Computed values

DFT-PBEsol run on orthorhombic CGe4SiSn4 in #44 (remark: doubtful: the cell and its end members may not have kept one structure) finished: energy of mixing from Si5CGe4 and Sn5CGe4 in the Imm2 structure = 69.81 meV/atom